RuSr2H6 in No. 225 was studied in r²SCAN, where its magnetization M equals 0.00 μB/atom.